Simulation summary

* half-Heusler TiPtGe, interstitial H atom: r2SCAN with HSE06 band edges ZPL position for electron capture by a center of charge 0 1.05 eV, relaxation energy for electron capture in charge state 0 0.13 eV, mean phonon energy Eph for capture of an electron by the 0 charge state 33 meV, lower bound on the Huang–Rhys factor S for electron capture in charge state 0 3.9, classical CC-diagram barrier to nonradiative electron trapping by a defect of charge 0 1.66 eV, free-to-bound emission peak (radiative electron capture, initial q = 0) 0.92 eV